O vacancy close to the In0.5Ga0.5As(110)/Al2O3 interface (0.8 Å into the amorphous Al2O3 from interface 2, the lower (110) face of In0.5Ga0.5As against Al2O3, at a site bonded to 2 Al + 1 Ga) was studied in DFT-r2SCAN (remark: one site in one model; one charge is only metastable; includes a wider rearrangement of the stack; the same calculation in HSE06 missed its lab check), where its thermodynamic charge-state transition energy (0/-1) from the valence band top of In0.5Ga0.5As equals 0.44 eV.